Simulation summary

1. Na<sub>6</sub>PBi in P-6m2, No. 187: PBEsol mean atomic volume 27 Å³/atom
2. Au4SnSb in R3, at 4 GPa: r2SCAN relative volume variation -3.786 %